Calculations on AuGe (space group Cmcm, orthorhombic) with r²SCAN yield a crystal density of 10.70 g/cm3, an E_hull (compound itself excluded from the hull) of 127 meV/atom, a cohesive energy of 3.52 eV per atom and a D(E_F) of 0.36 per eV per atom.
With r2SCAN+rVV10, we obtain for Y6Bi5Te7 (space group Pmm2) a crystal density of 7.76 g/cm3, an E_hull (compound itself excluded from the hull) of 104 meV/atom, a cohesive energy of 4.29 eV per atom and a D(E_F) of 0.35 per eV per atom.
Calculations on LiNiPtSb (space group P4/nmm, tetragonal) with PBEsol yield a crystal density of 11.16 g/cm3 and a D(E_F) of 0.55 per eV per atom.
With r²SCAN, we obtain for TiNb₅Sn₂ (space group P-4m2, tetragonal) a crystal density of 8.39 g/cm3, a cohesive energy of 5.66 eV per atom and a D(E_F) of 1.308 per eV per atom.